{"formula": "ScNiSn", "sg": "Pnma, No. 62", "xc": "r2SCAN meta-GGA", "adhesion work on the Cu(111) surface (r2SCAN meta-GGA) [J/m2]": 2.06, "γ_int with Cu(111) (r2SCAN) [J/m2]": 0.74, "r2SCAN wetting ratio with Cu(111)": 0.655}
{"formula": "nickelphosphide (Ni3P)", "xc": "r2SCAN meta-GGA", "adhesion work on the Cu(111) surface (r2SCAN meta-GGA) [J/m2]": 2.42, "γ_int with Cu(111) (r2SCAN) [J/m2]": 0.59, "r2SCAN wetting ratio with Cu(111)": 0.772}
{"formula": "YZrN2", "sg": "R-3m, No. 166", "xc": "r2SCAN meta-GGA", "adhesion work on the Cu(111) surface (r2SCAN meta-GGA) [J/m2]": 1.54, "γ_int with Cu(111) (r2SCAN) [J/m2]": 1.42, "r2SCAN wetting ratio with Cu(111)": 0.49}
{"formula": "Ta4Co4Si7", "sg": "I4/mmm", "case": "partner: Cu(111), face: (1 1 0)", "xc": "r2SCAN meta-GGA", "adhesion work on the Cu(111) surface (r2SCAN meta-GGA) [J/m2]": 3.02, "r2SCAN wetting ratio with Cu(111)": 0.963}
{"formula": "Sc6N5", "sg": "C2/m, No. 12", "xc": "r2SCAN meta-GGA", "adhesion work on the Cu(111) surface (r2SCAN meta-GGA) [J/m2]": 1.51, "γ_int with Cu(111) (r2SCAN) [J/m2]": 1.43, "r2SCAN wetting ratio with Cu(111)": 0.48}